First-principles data

formula & symmetry & system & functional & remark & result \\
\hline
interstitial H near the interface of SiO2 on the polar faces of GaN & - & 1.8 Å into the amorphous SiO2 from interface 1, the Ga face, (0001), of GaN against SiO2, bonded to 1 O at charge +1, bonded to 1 Si at charge -1, Fermi level at the VBM of GaN, against H2 molecules & DFT-r2SCAN & one site in one model; includes a wider rearrangement of the stack; not checked against measurements & E_f (q = -1) 2.59 eV \\
zinc-blende GaAs & F-43m & Mg on Ga's site next to O on As's site, charge -2, Cs symmetry, local vibrational mode: the 3rd highest of 3 & PBEsol at r2SCAN's lattice & - & harmonic vibrational frequency (64-site supercell, single k-point) 304 1/cm \\
interstitial oxygen just below the Co/Si-terminated (110) surface of CoSi2 & - & 4 O adatoms per cell (4.9 nm⁻²), the most weakly bound one moved to its preferred subsurface site no deeper than 2.15 Å while the rest remain adsorbed & rev-vdW-DF2 & a whole plane shifted sideways, so it may depend on the slab's size & lowest of the three vibrational frequencies of O (host atoms fixed) 270 1/cm; middle of the three vibrational frequencies of O (host atoms fixed) 626 1/cm; highest of the three vibrational frequencies of O (host atoms fixed) 664 1/cm \\
La on Si's site with added H near the interface of nitrided SiO2 on the polar faces of 4H-SiC & - & Si-face 4H-SiC(0001)/nitrided SiO2 interface 1, 2.9 Å on the 4H-SiC side & DFT-HSE06 & one site in one model; not checked against measurements & ΔE_rxn of passivation by atom exchange with molecular H2 (< 0 if exothermic, mid-gap Fermi level in 4H-SiC) 0.66 eV \\